First-principles data

surface dissociation step CH$_{3}$CH$_{2}$CH$_{2}$CH* + * → CH$_{3}$CH$_{2}$CH$_{2}$C* + H* on Al/Ir-terminated IrAl(110) by optB88-vdW//rev-vdW-DF2 (remark: not checked against measurements) → energy of reaction with all species adsorbed separately -0.42 eV
MoP [P$\bar{6}$m2, no. 187], freestanding 0.8-nm-thick (0001)-oriented thin film, 5 atomic layers thick, Mo-terminated top and bottom, current in the [1$\bar{1}$00] direction at 300 K by PBEsol + non-self-consistent spin-orbit coupling on rescaled r²SCAN geometries (remark: not checked against measurements; functionals differ widely on its moments) → conductance per unit width in the ballistic limit (Fermi energy shifted by -0.2 eV) 9.50 G₀/nm, conductance per unit width in the ballistic limit (Fermi energy shifted by -0.1 eV) 9.72 G₀/nm, conductance per unit width in the ballistic limit (Fermi energy shifted by +0.1 eV) 9.00 G₀/nm, conductance per unit width in the ballistic limit (Fermi energy shifted by +0.2 eV) 6.16 G₀/nm
rearranged form of bare monoclinic HfO2(001), after replacing 5.7 O per nm² by 2 Br each, removal of one surface atom as HfBr4(g), 1.05 nm² cell by r²SCAN+rVV10 (remark: not checked against measurements; a rebuilt layer, which a real surface needn't reach; an upper bound) → lowest removal energy found among the sites, with any ligands supplied by the surface 2.65 eV
otherwise clean Si(001)-2×1, with its top layer of Ge, reaction SiH2Cl* → SiHCl* + H* (decomposition of an adsorbed fragment; the group's H moves to a surface Ge atom that is three or more bonds from its site, and its Si atom bonds to a surface Ge atom that is three or more bonds from its site) at the two atoms of one dimer (Ge-SiH2Cl and Ge-Cl), 2.36 nm² cell by r²SCAN+rVV10 (remark: not checked against measurements; a state with two lone dangling bonds may have a lower, spin-polarized form; other bonds change too) → E$_{rxn}$ 1.30 eV
wurtzite AlN co-doped with Mg (16.7% of cation sites) and Si (16.7% of cation sites), (0001)-oriented film at +2% biaxial strain, single Al$_{32}$Mg$_{8}$Si$_{8}$N$_{48}$ special quasirandom structure by r2SCAN (remark: the same calculation in r2SCAN+rVV10 missed its lab check) → thickness coupling coefficient kt² 11.3 %
shorted metal-ferroelectric-metal structure of Pca2_1 Hf$_{0.5}$Zr$_{0.5}$O$_{2}$(001) with Mo(110) as top and bottom electrodes, 8 cation planes thick, ordered alloy, bcc Mo strained to fit the film, abrupt single-domain model, polarization counted from cubic fluorite, with 1/2 O removed for each outermost cation at its top interface, polarized toward the top interface, at the interface that the polarization points away from by r²SCAN+rVV10 (remark: not checked against measurements) → 2D density of O(film)···Mo(electrode) close contacts 18.9 per nm², min. contact length (film O to electrode Mo) 2.07 Å, mean contact distance d(O_film–Mo_electrode) 2.19 Å, 2D density of Zr(film)···Mo(electrode) close contacts 13.9 per nm², min. contact length (film Zr to electrode Mo) 2.93 Å, mean contact distance d(Zr_film–Mo_electrode) 3.39 Å
polar orthorhombic (space group No. 29) ZrO$_{2}$ co-substituted with Gd (6.25% of cation sites) and Ge (3.12% of cation sites) plus compensating O-site vacancies (1.56% of O sites), zero pressure, single Zr$_{29}$Gd$_{2}$GeO$_{63}$ SQS realization, uniform (no nucleation or domain walls) switching via Pbcm with through-plane O displacement past the cations by LDA (remark: not checked against measurements) → barrier height for polarization switching 120.9 meV per formula unit, end-point energy difference of the switching path (final minus initial) at fixed dopant arrangement 7.5 meV per formula unit, P$_{s}$ along c (ΔP/2) 70.4 μC/cm²
Sc-doped wurtzite AlN with Sc on 25% of cation sites, (0001)-oriented film at -1% biaxial strain, single Al$_{36}$Sc$_{12}$N$_{48}$ special quasirandom structure by LDA (remark: not checked against measurements) → ε$_{11}$^S (static, ⊥ c) 9.28, c-axis static dielectric constant, strain-clamped 11.94
gas-phase reaction TeH(SH) → TeH + SH by a collision-limit estimate on ωB97M(2)//PBE0-D3(BJ) (remark: not checked against measurements; spin-orbit coupling is treated only roughly) → log₁₀ of the upper-bound high-pressure-limit rate coefficient in s⁻¹ at 200 °C -7.2, log₁₀ of the upper-bound high-pressure-limit rate coefficient in s⁻¹ at 300 °C -3.1, log₁₀ of the upper-bound high-pressure-limit rate coefficient in s⁻¹ at 400 °C -0.3
adlayer of cod on Al-terminated θ-CuAl2(001), 1.46 nm² cell, cod: 1,5-cyclooctadiene by RPBE//rev-vdW-DF2 (remark: not checked against measurements) → integral adsorption energy per adsorbate at 0.7 nm⁻² (negative if bound) -0.29 eV, integral adsorption energy per adsorbate at 2.7 nm⁻² (negative if bound) -0.07 eV
gaseous La(iPrCp)2, name: bis(isopropylcyclopentadienyl)lanthanum by ωB97M-V//ωB97X-D3(BJ) → E(cation//rearranged cation) − E(cation//neutral) -0.34 eV
a 2-atom Ru cluster on bare cubic TaN(100), distorted, lowest flat-lying form by PBEsol (remark: a soft, vacancy-free slab, unlike the real crystal) → shortest Ru-Ru internuclear distance in the cluster 2.60 Å, shortest distance to a surface N atom 1.91 Å, net Bader charge of the cluster -0.71 e, Σm_Hirshfeld over the cluster atoms (spin only) 0.0 μ_B, E$_{adh}$, frozen free-cluster reference (positive = bound) 8.41 eV
clean (0001) facet of Ru, reaction [CHO2]* + Hf(NMe2)4 → NMe2* + [CHO2]Hf(NMe2)3* (Hf(NMe2)4 = tetrakis(dimethylamido)hafnium) at a full inhibitor layer of HCOOH (bound by HCOOH → CHO2* + ½ H2; 7.6 per nm²), 1.57 nm² supercell by optB88-vdW//r²SCAN+rVV10 (remark: not checked against measurements; an inhibitor lifts off the surface, over an unknown barrier; includes a rearrangement of the surface) → transition-state energy relative to the separated reactants 1.19 eV, activation barrier from the adsorbed state 2.30 eV
bare a-InGaZnO$_{4}$ surface, N atom (bonded to N, and to Zn of the surface) of intact adsorbed N2O, adsorbed at a surface density of 0.86 × 10¹⁴ per cm² by r²SCAN on r²SCAN+rVV10 geometries (remark: one small patch, and a learned potential made the glass) → Q$_{Bader}$ of N (ground state) 0.25 e
amorphous In-Ga-Zn oxide (In:Ga:Zn = 1:3:6), O atom (neighbours Zn at 1.96 Å (which has 3 O), Zn at 1.99 Å (4 O), Zn at 2.03 Å (4 O), Zn at 2.28 Å (5 O); 6.05 Å from the defect) at an O vacancy holding one H (charge 0; as H on metal; the missing O was bonded to 1 In and 2 Zn; nearest metals Zn at 1.8 Å, In at 2.2 Å, Zn at 2.5 Å, Zn at 2.8 Å and Zn at 3.0 Å) by HSE06 on r²SCAN geometries (remark: a learned potential made the glass; it may ionize in a larger cell; this form is never the stable one in HSE06) → l = 0 component of the spin population in the atom's PAW augmentation sphere 0.005 electrons, α minus β p-electron population in the atom's PAW sphere 0.030 electrons
amorphous phase of In-Ga-Zn-O with 3:1:2 cation stoichiometry, Zn atom (bonded to 4 O; 2.18 Å from the defect) at interstitial H (charge +1; as a hydroxyl; nearest metals Zn at 2.2 Å, Ga at 2.5 Å, In at 2.6 Å, In at 2.9 Å and In at 2.9 Å) by LAK on r²SCAN geometries (remark: such values missed their lab check; a learned potential made the glass) → ⁶⁷Zn C_Q -17.2 MHz
H-Ge(111) surface with each top Ge atom singly terminated, etch step (*Ge)3GeH + HF(g) → (*Ge)3GeF + H2(g) (HF replacing H), 1.25 nm² surface cell by RPBE//r²SCAN+rVV10 (remark: not checked against measurements) → E$_{ads}$ = E(surface + reactant) − E(surface) − E(reactant) 0.02 eV, energy of the separated products relative to the separated reactants -0.33 eV, relative energy of the adsorbed product state (separated reactants = 0) -0.32 eV, desorption energy of the gas-phase product 0.00 eV
aqueous half-reaction [Ir(OH)5(H2O)]⁻ + e⁻ ⇌ [Ir(OH)5(H2O)]²⁻ by LC-ωPBE-D3(BJ)/SMD//B3LYP-D4 with no outer waters and a literature proton hydration energy (remark: the same calculation in ωB97M-V/SMD missed its lab check; the method's mean absolute error on like measurements is 0.44 V) → standard electrode potential vs SHE -0.68 V
amorphous gallium zinc oxide (Ga:Zn = 5:1 in atomic ratio) with interstitial hydrogen, sample #7, 174 atoms by r2SCAN (remark: a learned potential made the glass; not checked against measurements; the RPA puts such levels lower in energy) → charge transition level ε(+1/-1) below the CBM using the lowest-energy site of each charge state (-1 state restricted to the hydride) -0.55 eV, E$_{C}$ − ε(+1/-1) with each charge state at its lowest-energy site -0.29 eV
the intermediate in the aqueous cleavage of the Si-H bond of Si-H at a corner of a ten-atom cage cut from silicon and capped with H, as on a (111) face (a cluster model of silicon) by HF2⁻, 3 further explicit waters, etchant at 1 mol/L, associative path; at this point: adduct by B3LYP-D4/C-PCM → d(Si–H) for the bond to the leaving group 1.494 Å, Si-F bond length (entering group) 1.905 Å, angle between the newly formed bond and the leaving-group bond 87 deg
Rh substituted at the Ru position in non-crystalline Ru$_{50}$Ti$_{50}$, mean of the per-site values by RPBE on r²SCAN geometries (remark: not checked against measurements; a learned potential made the glass) → site-substitution energy against elemental bulk Rh and Ru -0.47 eV
amorphous phase of In-Ga-Zn-O with 4:2:3 cation stoichiometry, O atom (neighbours Zn at 2.02 Å (which has 4 O), Zn at 2.07 Å (4 O), In at 2.16 Å (4 O), In at 2.19 Å (5 O); 2.82 Å from the defect) at an O vacancy (charge +1; the missing O was bonded to 2 In and 2 Zn; nearest metals In at 2.0 Å, Zn at 2.2 Å, Zn at 2.6 Å, In at 3.2 Å and In at 3.5 Å) by r2SCAN (remark: not checked against measurements; a learned potential made the glass; it may ionize in a larger cell; this form is never the stable one in HSE06) → one-third of the trace of the ¹⁷O hyperfine tensor -101 MHz, principal ¹⁷O hyperfine coupling constant of smallest magnitude -90.0 MHz, ¹⁷O HFC tensor principal value of intermediate magnitude -90.0 MHz, principal ¹⁷O hyperfine coupling constant of largest magnitude -122 MHz
gaseous MoOBr, name: bromooxomolybdenum by r²SCAN-D4//ωB97X-D3(BJ) (remark: not checked against measurements; a ground state's spin is unsure) → adiabatic EA 1.30 eV, vertical detachment energy (VDE) of the anion 1.31 eV
thermal ALD of NiSi on Ni/Si-terminated NiSi(111) from Ni(CH2CHCH2)2, then SiH4, doses: 10 Pa for 2 s then 100 Pa for 10 s, with 5 s purges by a mean-field microkinetic model on rev-vdW-DF2 (worse than guessing on published processes) (remark: this model missed its lab check; growth from the precursor alone may be false; the model has no sink for the precursor's carbon, so any that stays limits growth; self-limited growth, off the film's composition, with solid C favoured) → net growth per cycle (GPC) of Ni at 300 °C 2.7 atoms/nm², net growth per cycle (GPC) of Si at 300 °C 5.4 atoms/nm²
SiH$_{3}$SiH$_{2}$* → SiH$_{3}$* + SiH$_{2}$* on the Si-terminated (10$\bar{1}$1) surface of hexagonal MoSi$_{2}$ by rev-vdW-DF2 (remark: further bonds break past the saddle) → TS bond distance of the cleaving Si–Si bond 2.52 Å, transition-state imaginary-mode wavenumber with immobile slab atoms, sign dropped 105 cm-1, net charge on the adsorbate at the saddle point (Bader partitioning) -0.22 e, E$_{ZPE}$(TS) − E$_{ZPE}$(IS) -0.02 eV
amorphous SiO2 with 4.1 OH per nm², bis(cyclopentadienyl)ruthenium adsorbed on a full inhibitor layer of bis(dimethylamino)dimethylsilane (bound by SiMe2(NMe2)2 + H* → SiC4H12N* + C2H7N; 2.1 per nm²), less one molecule per cell,, 1.45 nm² cell by transition-state theory on r²SCAN+rVV10 (remark: not checked against measurements; one patch of a glass that a learned potential made; the reference layer relaxed to a lower form; the slab has a lower form; with estimated vibrations) → Arrhenius activation energy E$_{a}$,des for desorption of the intact molecule, T = 250 °C 0.58 eV, log₁₀ of the Arrhenius prefactor for desorption of the intact molecule, in s⁻¹, at 250 °C 16.3, log10[k$_{des}$,mol (s⁻¹)] at 150 °C 9.4, log10[k$_{des}$,mol (s⁻¹)] at 250 °C 10.7, log10[k$_{des}$,mol (s⁻¹)] at 350 °C 11.6
reactant complex of the gas-phase reaction MoO2Br2 + B(OH)(OSiH3)2 → MoO2(OB(OSiH3)2)Br + HBr, singlet; second reactant: a molecular model of boron's hydroxyl; surface modeled: silica by ωB97M-V//ωB97X-D3(BJ) (remark: not checked against measurements) → relative enthalpy ΔH at 298 K (isolated reactants taken as zero) -30.9 kJ/mol
tetragonal (P42/nmc) HfO2 with Nd on 18.8% of the cation sites and compensating vacancies on 4.69% of the O sites, stress-free, one quasi-random Hf26Nd6O61 cell by r2SCAN (remark: the same calculation in r2SCAN+rVV10 missed its lab check; the tetragonal cell is distorted, and is tetragonal only on average; nearer to cubic than to tetragonal) → tr(ε^S)/3 (static, relative) 28.4, lowest eigenvalue of the clamped static dielectric tensor 25.3, intermediate principal static dielectric constant (strain-clamped) 27.2, largest principal static relative permittivity ε^S 32.7
Al(CH3)2Cl adsorbed on Mo(110) by RPBE//rev-vdW-DF2 (remark: the same calculation in rev-vdW-DF2 missed its lab check; some starts fell apart, so it may be short-lived) → ΔE$_{ads}$ (negative for stable adsorption) -0.79 eV, E$_{f}$ (vs. Al(s), CH$_{4}$(g), HCl(g), H$_{2}$(g)) -0.54 eV
hydroxylated monoclinic ZrO2(-111), with 4.5 bridging OH per nm², reaction O-H* + RuO4 → O-RuO3(OH)*, 1.33 nm² cell, gas at 10 Pa by transition-state theory on r²SCAN+rVV10 (remark: this method missed its lab check on sticking probabilities; includes a rearrangement of the surface; other bonds change too; the product can fall back, so it assumes a further step that takes 1 s) → log10(net TOF / s⁻¹) at 150 °C, without competing reactions -2.1, log10(net TOF / s⁻¹) at 250 °C, without competing reactions -2.0, log10(net TOF / s⁻¹) at 350 °C, without competing reactions -3.5, log10(net TOF / s⁻¹) at 450 °C, without competing reactions -4.8
otherwise H-terminated Si(001)-(2×1), reaction B2H6(g) → BH3* + BH3(g) (dissociative adsorption; one BH3 stays on the C atom) at the two atoms of one dimer (bare Si and bare C), 2.36 nm² surface cell by rev-vdW-DF2//r²SCAN+rVV10 (remark: not checked against measurements; other bonds change too) → overall reaction energy, from separated reactants to separated products -0.44 eV
neutral Mg atom interacting with a neutral In atom in vacuum, pair energy minus the sum of the isolated-atom energies, lowest state found by scalar-relativistic MP2 (remark: not checked against measurements) → interatomic potential at 0.5 Å 1126.8 eV, interatomic potential at 0.6 Å 645.4 eV, interatomic potential at 0.7 Å 397.4 eV, interatomic potential at 0.8 Å 257.3 eV, interatomic potential at 0.9 Å 164.2 eV, interatomic potential at 1 Å 103.4 eV